Simulation summary

Formula, Space group, Case, Functional, Remark, Binding energy E_b of one inserted Ag atom [eV]
Hg2GeTe4, I-4, interstitial Ag, r2SCAN+rVV10, "sensitive to the k-mesh, may include the filling of a band", -0.70
Cd4Te3Se, No. 25, Ag interstitial (Ag(i)), r2SCAN+rVV10, may include the filling of a band, -1.71